Simulation summary

With SevenNet-0 (machine-learned potential), we obtain for KLaSn2O6 [P4/mmm] a compression modulus of 138 GPa.

With DFT-r2SCAN, we obtain for Sc2BiAlO6 [R3] a compression modulus of 174 GPa.

Calculations on NiAuSn8 [C222] with DFT-PBEsol yield a compression modulus of 65 GPa.

With DFT-PBEsol, we obtain for hexagonal BeHgS$_{2}$ [No. 186] a compression modulus of 70 GPa.